formula	space group	case	theory	theoretical energy band gap [eV]
MgNiSi (magnesium nickel silicide)	Pnma	(010) slab, 4.0 Å thick	HSE06	0.00